First-principles data

## BaMg [No. 227]
r2SCAN results
calculated VBM–CBM gap: 0.00 eV